DFT results

GaPtNb (No. 216) by DFT-PBEsol → theoretical lowest direct bandgap 0.483 eV
SrBaSeSO₈ (No. 156), biaxially strained by +1% in the (101̄0) plane, cell otherwise fixed by vdW-DF-cx → theoretical lowest direct bandgap 4.027 eV
NaAg3SnSe4 (P-43m) by evGW0@r2SCAN → theoretical lowest direct bandgap 1.463 eV
CsKLi4AsP (Pmm2) by DD-RSH-CAM → theoretical lowest direct bandgap 1.767 eV